Simulation summary

With r2SCAN meta-GGA, we obtain for Ba2IrPtIn4 (Amm2) (+2% uniaxial strain along [010], other dimensions held) an energy relative to the unstrained structure of 3.366 meV atom⁻¹ and an axial stress under uniaxial loading (tensile positive) of 2.100 GPa.

Calculations on D019 V3Sn (-1.5% biaxial strain in the (0001) plane) with SG4 yield a density of states within about 0.2 eV of the Fermi energy of 1.389 states/eV per atom, an energy relative to the unstrained structure of 6.658 meV atom⁻¹ and a mean biaxial stress (tension positive) of -4.614 GPa.

With r2SCAN meta-GGA, we obtain for HfHgGa2 (P4/mmm) an elastic Debye temperature θ_D of 235.3 K.

Calculations on NaZrPO5 (C2/c) (+1.2% biaxial strain in the (001) plane) with r2SCAN meta-GGA yield a cell parameter a of 7.018 Å, a lattice parameter b of 8.844 Å, a c lattice constant of 7.449 Å, a ρ of 3.599 g/cm³, an average distance from each atom to its closest neighbor of 1.739 Å and a shortest P–X distance (X in the first shell) of 1.540 Å.

With HSE06+D3, we obtain for I2Br (C2) (+0.5% uniaxial strain along [100]) (remark: doubtful: it relaxed to a cell whose proportions differ from the given one's by over 8%) a computed lowest direct band-gap energy E_dir of 2.531 eV, a harmonic mean of the directional hole effective masses of 1.172 m0, an energy relative to the unstrained structure of 0.164 meV atom⁻¹ and an axial stress under uniaxial loading (tensile positive) of 0.005 GPa.

Calculations on CsTlMnCl4Br2 (I-4m2) with TASK yield a magnetic moment of 0.33 μ_B/atom.

Calculations on Zr2SnB (R-3m) with r2SCAN meta-GGA yield an average volume per atom of 19.4 A^3/atom.

Calculations on TaV3Co4Ge4 (Cc) with GGA-PBEsol yield a computed band-gap energy of 0.00 eV.